First-principles data

We ran DFT-HSE06 on Pb4Sn3S5Se2 [Cm] and found that its calculated widest gap near the Fermi level is 0.283 eV and its calculated gap between filled and empty levels is 0.283 eV.